1. BaNd2CoO5 in Immm, (100) surface, ending in BaNd2CoO5 over BaNd2CoO5: r2SCAN+U out-of-plane displacement of outer neodymium atoms (positive away from the slab centre) -0.07 Å, out-of-plane displacement of outer barium atoms (positive away from the slab centre) -0.44 Å, out-of-plane displacement of outer cobalt atoms (positive away from the slab centre) -0.02 Å
2. (10-116) Mg₄TeSe₃ surface in R3m, outermost layer Mg₄TeSe₃, subsurface Mg₄TeSe₃: r2SCAN+rVV10 mean specific surface energy 0.56 J/m², isotropic part of the mean tensile surface stress 0.1 N/m
3. Ta2RuPtSn2 in I-42d: r2SCAN with HSE06 band edges p-type limit of EF − EV 0.50 eV, n-type Fermi-level limit below the conduction band edge 0.30 eV
4. indium gallium antimonide In₃GaSb₄ in I-42m, (110) surface plane, outermost layer Sb, subsurface 2 In, from the bulk band edges: r2SCAN+rVV10 CBM depth below vacuum 4.5 eV
5. HfO2 in Pca21, Ta on Hf's site: r2SCAN (+/0) thermodynamic transition level above the valence band edge 3.96 eV, (0/-) thermodynamic transition level above the valence band edge 4.31 eV
6. 1T-HfS₂ in P-3m1, Hf monovacancy: r2SCAN+rVV10 with HSE06 band edges (2+/0) thermodynamic transition level above the valence band edge 0.24 eV, (2+/0) thermodynamic transition level below the conduction band edge 1.62 eV, (0/2-) thermodynamic transition level above the valence band edge 1.10 eV, (0/2-) thermodynamic transition level below the conduction band edge 0.76 eV, (2-/4-) thermodynamic transition level above the valence band edge 1.58 eV, (2-/4-) thermodynamic transition level below the conduction band edge 0.27 eV
7. hafnium zirconium oxide HfZrO₄ in Pc, native O interstitial neighboring Si replacing Hf, long-range-ordered alloy: r2SCAN (remark: some electrons of Si_Hf–O_i(-4) may be the host's own; Si_Hf–O_i(-4) may not be converged; some electrons of Si_Hf(-2) may be the host's own) E_bind for (Si_{Hf}–Oᵢ) (q = -4) from Si_{Hf} (q = -2) + Oᵢ (q = -2) (positive if bound) 0.23 eV
8. rubidium iodide RbI₃ in Pnma, I monovacancy, 4c position, (x, y, z) = (0.34, 0.25, 0.35): r2SCAN+rVV10 with HSE06 band edges (remark: From another starting structure this defect rearranged the whole cell, so a lower form exists, its energies are upper limits, and its levels may be wrong) (+/0) thermodynamic transition level above the valence band edge 0.98 eV, (+/0) thermodynamic transition level below the conduction band edge 1.60 eV, (0/-) thermodynamic transition level above the valence band edge 1.28 eV, (0/-) thermodynamic transition level below the conduction band edge 1.30 eV
9. Hg0.629Cd0.371Te in F-43m, random alloy: r2SCAN+rVV10 enthalpy of formation -0.3 eV atom⁻¹
10. magnesium zinc telluride Mg₂ZnTe₃ in Cc, Zn monovacancy: r2SCAN+rVV10 with HSE06 band edges number of singly occupied orbitals in the -1 charge state 1, number of singly occupied orbitals in the -2 charge state 0.00
11. strontium ruthenium arsenide SrRu₂As₂ in I4/mmm, (101) surface plane, outermost layer As, subsurface Ru: r2SCAN mean of the two principal surface stresses (tension positive) 1.3 N/m
12. HfTaSe in P4/nmm: r2SCAN+rVV10 exfoliation energy per unit area 33.5 meV/Å², exfoliation energy per atom 68 meV per atom, Fermi-level DOS of the isolated layer 0.64 per eV per atom, work function of the layer 4.06 eV, monolayer thickness excluding van der Waals radii 7.17 Å